Calculated properties

- Zr2AtBr5 (Amm2, no. 38): r²SCAN+rVV10 shifted to the HSE06 gap α_direct at λ = 589 nm 20 per μm
- ThOBr (R-3m, no. 166): r²SCAN+rVV10 shifted to the HSE06 gap α_direct at λ = 589 nm 21 per μm
- WAgBa2O6 (C2/m, no. 12): r²SCAN shifted to the HSE06 gap α_direct at λ = 589 nm 75 per μm
- CsPtS2 (Cmcm): r²SCAN+rVV10 shifted to the HSE06 gap α_direct at λ = 589 nm 16 per μm
- C12H2AgBr2N4 (P-1, no. 2): r²SCAN+rVV10 shifted to the HSE06 gap α_direct at λ = 589 nm 2.3 per μm
- TaMn2Ba3O9 (C2/m, no. 12): r²SCAN+U shifted to the HSE06 gap α_direct at λ = 589 nm 27 per μm
- PuAgFrS3 (Cmcm, no. 63): r²SCAN+rVV10 shifted to the HSE06 gap α_direct at λ = 589 nm 29 per μm
- AcCs4O4 (C2/m, no. 12): r²SCAN+rVV10 shifted to the HSE06 gap α_direct at λ = 589 nm 3.7 per μm
- RhCa2K3O6 (C2/m, no. 12): r²SCAN shifted to the HSE06 gap α_direct at λ = 589 nm 0.011 per μm
- IrBaCl6 (C2/c, no. 15): r²SCAN+rVV10 shifted to the HSE06 gap α_direct at λ = 589 nm 11 per μm
- RbHgIrF6 (P312): r²SCAN shifted to the HSE06 gap + spin-orbit coupling α_direct at λ = 589 nm 5.0 per μm, ideal solar cell efficiency η (thickness L = 0.5 μm, direct absorption) 20.4 %
- IrRuMgBa3O9 (P-3m1, no. 164): r²SCAN shifted to the HSE06 gap α_direct at λ = 589 nm 8.6 per μm
- La3AsO3 (C2/m, no. 12): r²SCAN shifted to the HSE06 gap α_direct at λ = 589 nm 7.0 per μm
- SnSbS2Cl (P21/m): r²SCAN+rVV10 shifted to the HSE06 gap α_direct at λ = 589 nm 14 per μm
- PuLiCsCl4 (P2_1/m, no. 11): r²SCAN+rVV10 shifted to the HSE06 gap α_direct at λ = 589 nm 5.6 per μm
- Sc4O4Se3 (Amm2, no. 38): r²SCAN shifted to the HSE06 gap α_direct at λ = 589 nm 55 per μm